Simulation summary

NH-terminated TiN(111) (1 ML of NH on the sites of the next N layer), Ti atom (in Cl2Ti; bonded to 2 Cl, and to 3 N of the surface) of the adsorbed product of the step N-TiCl3* + H → N-TiCl2* + HCl (earlier: TiCl4 binds at N-H and loses Cl as HCl), 1.08 nm⁻² coverage | RPBE ΔSCF on r²SCAN+rVV10 geometries (remark: its lab check passed, but had no case like this; an idealized termination; the product may have lower forms; less sure for a transition metal in a compound) | Ti 2p3/2 BE shift from the substrate signal: 0.56 eV
vacuum-separated Hf$_{0.5}$Zr$_{0.5}$O$_2$ (100) slab containing 6 cation planes and constructed from the non-centrosymmetric orthorhombic structure (space group Pca2_1), P along the c axis, layer-ordered Hf/Zr with one cation species per plane, (1×2) in-plane cell, bare surfaces, 2 Lu on Hf sites and 1 O vacancy per 51 Å², dopants at the film centre | LDA on r²SCAN+rVV10 geometries (remark: not checked against measurements; includes a rearrangement of a face) | Lu doping energy relative to bixbyite Lu$_2$O$_3$ as reactant and monoclinic HfO$_2$ as product: 0.403 eV per Lu
wurtzite ZnO, C interstitial, q = +1, 1 unpaired spin, defect density 1e20 cm⁻³, without phonon-carrier scattering | r²SCAN + T-matrix and Boltzmann transport (remark: this method missed its lab check on dopants that give free carriers; the defect's scattering is probably a little low; leaves out scattering by the defect's spin or reorientation; the longest shear waves are probably too slow; rough, as an atom is too loosely held to be harmonic) | average phonon-defect relaxation rate 1/τ at 0.5 THz, force-constant change only: 0.083 ns⁻¹ | average phonon-defect relaxation rate 1/τ at 1 THz, force-constant change only: 0.94 ns⁻¹
pristine monoclinic HfO$_2$(001), surface Hf atom (bonded to 6 O; 0.8 Å below the adsorbate-free surface's top heavy atom) beside intact adsorbed SiH4, 0.95 nm⁻² coverage | HSE06 ΔSCF on r²SCAN+rVV10 geometries (remark: its lab check passed, but had no case like this; the surface is metastable, as it has a lower form; at best metastable, as a reacted form is lower; a bond of the surface opens; less sure for a transition metal in a compound) | Hf 4f7/2 BE shift from the substrate signal: 0.13 eV
anatase (TiO$_2$), vanadium on the Ti site, net spin moment: 1 μB for charge 0, 2 μB for charge -1 | DFT-HSE06 (remark: such barriers missed their lab check, and real ones can be far lower) | classical barrier for electron capture at charge state 0 (configuration-coordinate diagram): 0.02 eV | Marcus barrier for electron capture in charge state 0: 0.02 eV
Li on W's site in amorphous Ru46W28N26, mean over sites | DFT-r2SCAN (remark: a learned potential made the glass) | Q$_B$(Li): 0.86 e | V$_B$(Li): 3.0 Å^3 | magnetic moment of Li: 0 μB | d$_{min}$(Li–X), X = any neighbouring atom: 1.96 Å
reaction W(CH3)* → W* + CH3* on Si-terminated tetragonal WSi2(112) precovered with 4.8 CH per nm², A = 1.24 nm² | harmonic transition-state theory on RPBE//rev-vdW-DF2 (remark: the layer rearranges into a higher form than its reference, and a lower one may exist; the surface itself rearranges; only an estimate, as no saddle converged) | log10 of the reverse rate constant in s⁻¹ at 300 °C, per site at unit coverages: -2.7
zircon-type ZrSiO$_4$, Rh on the Zr site, μ$_i$ = μ$_i$(pure element) for every species | r²SCAN with HSE06 band edges (remark: not checked against measurements) | defect formation energy at mid-gap: 10.98 eV | energetically most favorable charge state, Fermi level halfway between VBM and CBM: -1 e
layered hexagonal (held flat) Al0.75Sc0.25N with O on 6.25% of the anion sites and compensating vacancies on 2.08% of the cation sites, clamped to the wurtzite phase's (0001) plane at -3% biaxial strain, one quasi-random Al35Sc12N45O3 cell | r²SCAN+rVV10 | volume per cation site: 19.72 Å^3 | lattice constant ratio (c/a): 1.493 | mean in-plane stress (tensile positive): -45.7 GPa
initially bare W(110), after adsorbing 1.2 Br per nm², 0.85 nm² cell | rev-vdW-DF2//r²SCAN+rVV10 (remark: r2SCAN+rVV10 missed its lab check on level shifts) | work function: 4.74 eV | change in surface work function compared with the surface before modification: -0.26 eV
amorphous In-Zn oxide (In:Zn = 2:1), O atom (bonded to 3 In and 1 Zn at 1.98 to 2.33 Å), defect-free, quenched sample 5 | DFT-r2SCAN (remark: such values missed their lab check; a learned potential made the glass; the sign means little, as η is near 1) | ¹⁷O quadrupolar coupling constant C_Q: -3.01 MHz | quadrupole asymmetry parameter η: 0.94
silicon-rich amorphous SiN:H containing 13 at.% hydrogen (modeled as Si$_{52}$N$_{56}$H$_{16}$), one HF molecule, lowest-energy site in one cell, centered 2.29 Å from the nearest atom of the pristine glass, shortest contact H–N 1.62 Å | rev-vdW-DF2 on r²SCAN+rVV10 geometries (remark: not checked against measurements; the glass is a bond-switching model; for the intact gas, which may also react with the glass) | ΔE$_{sol}$ (free gas → dissolved state, negative if exothermic): -0.74 eV
reactant complex of the gas-phase ligand exchange Cu(dmap)2 + AlCl3 → Cu(dmap)Cl + Al(dmap)Cl2, doublet; dmap: 1-dimethylamino-2-propoxide | PBE0-D3(BJ)//ωB97X-D3(BJ) (remark: not checked against measurements) | relative enthalpy ΔH at 298 K (isolated reactants taken as zero): -249.9 kJ mol⁻¹
an O vacancy near the interface of orthorhombic HfO2(100) on amorphous SiO2, 1.9 Å into the amorphous SiO2 from interface 1, total charge 0, reaction: Si-Si + H2 → Si-H + H-Si | r²SCAN + transition-state theory with a kT/h prefactor (remark: one path at one site in one model; may include a change elsewhere in the stack; the products have a lower arrangement; not checked against measurements) | decadic logarithm of the ZPVE-corrected rate constant of the reverse reaction in s⁻¹ at 125 °C: -10.6 | decadic logarithm of the ZPVE-corrected rate constant of the reverse reaction in s⁻¹ at 400 °C: -0.7
CH$_2$ on the COD-covered Ru(0001) surface (1.3 COD nm⁻²), 1.59 nm² cell, cod: 1,5-cyclooctadiene | RPBE//rev-vdW-DF2 (remark: the same calculation in rev-vdW-DF2 missed its lab check on clean surfaces; the clean surface's cell may differ in width) | adsorption energy penalty vs. the clean surface (positive = weaker binding): 0.06 eV
Ta_W in a-W$_{64}$B$_{20}$N$_{16}$, arithmetic mean over sites | DFT-r2SCAN (remark: not checked against measurements; a learned potential made the glass; sites were chosen for an easy hop of the host's atom) | vacancy binding energy, E$_b$, with a neighbouring W vacancy (positive if attractive): 0.36 eV | energy barrier for hopping into an adjacent W vacancy: 0.59 eV | activation energy of the vacancy hop relative to that of W itself (difference in barriers minus vacancy binding): -0.65 eV
NiCp(NO) adsorbed on Al/Ni-terminated NiAl(110) precovered with 6.4 CH3 per nm², A = 0.94 nm² | rev-vdW-DF2 | sum of net atomic Bader charges over the adsorbate: -1.68 e | work function shift upon adsorption: 0.18 eV | highest-frequency harmonic mode of the adsorbate: 3160 1/cm
fluorinated β-phase Ga$_2$O$_3$(010) with 11.6 F per square nanometre, ligand transfer F* + CH3COCl → Cl* + CH3COF, which hands Cl to a top Ga atom (originally bonded to 3 F and 2 O), cell area 1.37 nm² | r²SCAN+rVV10 (remark: not checked against measurements; the surface is metastable, as it has a lower form) | most strongly bound state energy found, relative to the isolated reactants: -1.63 eV
near-interface N_O with added F in a-SiO$_2$/a-InGaZnO$_4$ (model 2), distance from interface 1 into the amorphous InGaZnO$_4$: 1.5 Å | DFT-r2SCAN (remark: one site in one model; includes a wider rearrangement of the stack; an unsure charge correction; its depth differs with its charge; not checked against measurements) | binding energy relative to interstitial F 7.0 Å into amorphous InGaZnO$_4$, bound positive, Fermi level at the amorphous InGaZnO$_4$ valence band edge: 1.22 eV | E$_b$ (positive if bound) vs. interstitial F 7.0 Å into amorphous InGaZnO$_4$, E$_F$ at mid-gap of amorphous InGaZnO$_4$: 1.22 eV
a regular O atom near the interface of SiO2 on Si0.75Ge0.25(001) strained to Si, 0.3 Å into the Si0.75Ge0.25 from interface 1, total charge +1, reaction: H in a bond of the channel → H on the interface's O | DFT-HSE06 (remark: one path at one site in one model; not checked against measurements) | energy of the final state relative to the initial state: 0.17 eV
monoclinic ZrO2 (space group P21/c), Al on Zr's site next to interstitial F, charge -1, spin 1/2, about C1 symmetry, nucleus: O with 1 O at 2.07 Å and 3 Zr at 2.09 to 2.18 Å, 2.07 Å from the atom with the most spin | r²SCAN on HSE06 geometries (remark: this charge is never the stable one; in a test radical the isotropic part was over 25% off the all-electron value) | isotropic hyperfine interaction with the oxygen-17 nucleus: -68.8 MHz | axial component of the ¹⁷O hyperfine tensor, (A∥ − A$_{iso}$)/2: -59.4 MHz
amorphous multicomponent oxide with In, Ga and Zn cations in a mole ratio of 2:1:2, Ga atom (bonded to 4 O; 2.74 Å from the defect) at interstitial H (charge -1; as H on metal; nearest metals In at 1.8 Å, Zn at 1.9 Å, Ga at 2.7 Å, Zn at 2.8 Å and In at 3.6 Å) | DFT-r2SCAN (remark: such values missed their lab check; a learned potential made the glass; usually not the lowest form at this charge; includes a lasting rearrangement of the glass) | nuclear quadrupole coupling constant C_Q of ⁷¹Ga: 23.0 MHz | quadrupole asymmetry parameter η: 0.32
pseudomorphic Si$_{0.5}$Ge$_{0.5}$/Si(001), Si atom (bonded to 4 Si at 2.34 to 2.43 Å; 2.3 Å from the defect's centre; 2.0 Å into the Si from the interface) at a Si vacancy (charge -1; spin moment 1 μB; 3.4 Å into the Si from the interface) in a stack | HSE06 ΔSCF (remark: atoms' shifts narrowly missed their lab check; one small model of the interface; the mean of any spin-split line; atoms move off their sites; the frozen core made Si's shifts 12% too large in test molecules; includes this model's interface dipole) | ΔE$_B$(Si 2p) with respect to the mean E$_B$ inside the Si$_{0.5}$Ge$_{0.5}$ without the defect: -0.34 eV
H-capped 4H-SiC(000-1) with 12.2 H per nm² swapped for I (one H on every top C before exchange), removal of one surface atom as SiI3(g), cell area 0.98 nm² | RPBE//r²SCAN+rVV10 (remark: not checked against measurements; a rebuilt layer, which a real surface needn't reach; an upper bound; on the hexagonally stacked one of this polytype's two terraces) | ΔE$_{rem}$ (minimum over sites found, any ligands supplied by the surface): 1.91 eV